Calculated properties

When DyNiSb [F4̄3m] is calculated with r²SCAN, the one-dimensional rms displacement of Dy atoms at 0 K is 0.031 Å, the one-dimensional rms displacement of Ni atoms at 0 K is 0.044 Å and the one-dimensional rms displacement of Sb atoms at 0 K is 0.033 Å.